Calculated properties

Compound & Symmetry & Case & Method & Volume [Å³ per atom] \\
\hline
monoclinic cadmium aluminate & P2$_{1}$/m & -2% biaxial strain in the (001) plane & DFT-PBEsol & 10.0 \\